DFT results

r²SCAN predicts that TiGeO4 (space group Cmmm) has a computed minimum direct band gap of 1.690 eV.
MACE-MPA-0 (machine-learned potential) predicts that SrMgTe<sub>2</sub> (space group P4/mmm, tetragonal) has a bulk modulus K of 37 GPa.
LDA predicts that Cs<sub>2</sub>SnPbCl<sub>6</sub> (space group P4/mmm, tetragonal) (at 8 GPa) has an average volume per atom of 27.2 Å³ per atom.
PET-OMAD-S (machine-learned potential) gives ordered Sn<sub>0.75</sub>Si<sub>0.25</sub>S<sub>2</sub> (space group R-3m, rhombohedral) an elastic tensor component C<sub>44</sub> of 30.38 GPa, a polycrystalline Poisson's ratio ν (Hill average) of 0.237, a polycrystalline longitudinal elastic wave velocity v<sub>l</sub> of 4.532 km/s, a transverse acoustic velocity v<sub>T</sub> in polycrystalline form of 2.662 km/s and an elastic Debye temperature θ<sub>D</sub> of 315.4 K.
PBE+D3(BJ) gives LiAsO2 (space group P4mm) a hole effective mass (harmonic mean over directions) of 0.941 m_e.
r²SCAN predicts that KPbVO<sub>4</sub> (space group Pnma, orthorhombic) has a net spin moment of 0.00 μB per atom.
PET-OMat-S (machine-learned potential) predicts that TlI (space group Fm-3m) has a bulk modulus K of 14 GPa. In experiments on TlI (Cmcm), the bulk modulus is 17.1 GPa.
PBE predicts that SrCd (space group Pm-3m) has a bulk modulus K of 24 GPa.
PBEsol predicts that CoCu (space group Cmmm) has a net spin moment of 0.77 μB per atom.
LAK gives Ga<sub>2</sub>Al<sub>4</sub>NP<sub>5</sub> (space group P3m1, trigonal) an electron band mass of 0.21 m_e.
MACE-MPA-0 (machine-learned potential) predicts that Ba<sub>3</sub>ZrRu<sub>2</sub>O<sub>9</sub> (space group P-3m1, trigonal) has an elastic tensor component C<sub>44</sub> of 67.17 GPa.
GW (G0W0 from PBE) gives LaYO<sub>3</sub> (space group P3m1, trigonal) a computed band gap of 5.91 eV.